N-terminated ε-TaN(10$\bar{1}$1) surface with one N atom of its top plane replaced by Ga, Ga relaxes off the site
functional: rev-vdW-DF2
remark: metastable, as the impurity lies lower away from the site
Ga height above the topmost atoms of the clean surface: 1.15 Å
Ga displacement from the ideal lattice site: 1.18 Å
nearest-neighbor Ga–Ta distance: 2.66 Å
nearest-neighbor Ga–N distance: 3.17 Å
q$_{Bader}$(Ga): -0.33 e
maximum host-atom displacement Δr$_{max}$: 0.11 Å